cubic GaAs [F-43m], Zn interstitial at the Ga-core 30° Shockley partial dislocation, Burgers vector 1/6⟨112⟩, line along ⟨110⟩, glide plane (111), core structure: glide set, with its core atoms paired along the line, one defect per 16.0 Å of line by r2SCAN (remark: this method missed its lab check in Si; the core shifts or is rebuilt, so it depends on the defects' spacing) → segregation energy to the dislocation for charge state 0, sign chosen so that positive means attraction 1.35 eV
cubic Si [Fd-3m], Fe_Si at the extrinsic Frank partial, Burgers vector 1/3⟨111⟩, line along ⟨110⟩, fault plane (111), core structure: 5/7 ring, with every atom fourfold, one defect per 15.4 Å of line by r2SCAN (remark: this method missed its lab check) → segregation energy from the bulk (charge state -1) to the dislocation core (charge state 0), Fermi level at mid-gap, sign chosen so that positive means attraction 1.81 eV, segregation energy to the dislocation for charge state 0, sign chosen so that positive means attraction 1.86 eV
hexagonal SiC [P63mc], C interstitial at the C-core 90° basal Shockley partial dislocation, 4H polytype, Burgers vector 1/3⟨1-100⟩, line along ⟨11-20⟩, glide plane (0001), core structure: glide set, with the double-period reconstruction, one defect per 12.3 Å of line by r2SCAN (remark: this method missed its lab check in Si) → segregation energy to the dislocation for charge state 0, sign chosen so that positive means attraction 5.42 eV, segregation energy to the dislocation for charge state -1, sign chosen so that positive means attraction 5.94 eV
Al [Fm-3m], V on Al's site at the 1/2⟨110⟩ edge dislocation, Burgers vector 1/2⟨110⟩, line along ⟨112⟩, glide plane (111), one defect per 9.8 Å of line by RPBE on PBEsol geometries (remark: the same calculation in r2SCAN missed its lab check; only the best place tried, as it's hardly bound or is repelled) → segregation energy to the dislocation, sign chosen so that positive means attraction 0.00 eV
cubic W [Im-3m], substitutional Mn on the W site at the 1/2⟨111⟩ screw dislocation, Burgers vector b = 1/2⟨111⟩, ξ = ⟨111⟩, linear defect density of 1 per 8.2 Å by RPBE on PBEsol geometries (remark: the same calculation in r2SCAN missed its lab check) → segregation energy to the dislocation, sign chosen so that positive means attraction 0.46 eV
Ir [Fm-3m], Au on Ir's site at the 1/2⟨110⟩ edge dislocation, Burgers vector 1/2⟨110⟩, line along ⟨112⟩, glide plane (111), one defect per 9.4 Å of line by r2SCAN on PBEsol geometries (remark: this method missed its lab check in other metals) → segregation energy to the dislocation, sign chosen so that positive means attraction 0.97 eV
hexagonal GaN [P63mc], Ni interstitial at the c-screw threading dislocation, Burgers vector b = [0001], ξ ∥ [0001], most stable core structure found, defect spacing of 10.4 Å along the dislocation line by dielectric-dependent r2SCAN hybrid on r2SCAN geometries (remark: the same calculation in r2SCAN missed its lab check in Si) → segregation energy to the dislocation for charge state +1, sign chosen so that positive means attraction 3.64 eV
cubic Ta [Im-3m], substitutional Ge on the Ta site at the 1/2⟨111⟩ screw dislocation, Burgers vector b = 1/2⟨111⟩, ξ = ⟨111⟩, linear defect density of 1 per 8.5 Å by RPBE on PBEsol geometries (remark: the same calculation in r2SCAN missed its lab check) → segregation energy to the dislocation, sign chosen so that positive means attraction 0.44 eV
cubic Mo [Im-3m], Zn_Mo at a ⟨100⟩-type edge dislocation, ⟨100⟩(011) slip system, dislocation line along ⟨011⟩, one defect every 8.9 Å along the dislocation by PBEsol (remark: the same calculation in r2SCAN missed its lab check in other metals) → segregation energy to the dislocation, sign chosen so that positive means attraction 1.22 eV
cubic Cu [Fm-3m], Ir solute substituting for Cu at the edge dislocation with Burgers vector 1/2⟨110⟩, dislocation with b = 1/2⟨110⟩ lying along ⟨112⟩ in the (111) slip plane, defect–image distance 8.7 Å along the line by r2SCAN on PBEsol geometries (remark: this method missed its lab check) → segregation energy to the dislocation, sign chosen so that positive means attraction 0.07 eV
cubic Ge [Fd-3m], boron impurity on a germanium site at a pure-edge Lomer dislocation, Burgers vector 1/2⟨110⟩, line along ⟨110⟩, glide plane (001), core structure: 5/7 ring, one defect per 16.1 Å of line by r2SCAN (remark: this method missed its lab check in Si; the clean dislocation would itself be charged; the crystal between the cell's cores is strongly sheared) → segregation energy to the dislocation for charge state -1, sign chosen so that positive means attraction 0.74 eV
cubic Rh [Fm-3m], Ti solute substituting for Rh at the edge dislocation with Burgers vector 1/2⟨110⟩, dislocation with b = 1/2⟨110⟩ lying along ⟨112⟩ in the (111) slip plane, defect–image distance 9.3 Å along the line by RPBE on PBEsol geometries (remark: the same calculation in r2SCAN missed its lab check in other metals) → segregation energy to the dislocation, sign chosen so that positive means attraction 0.26 eV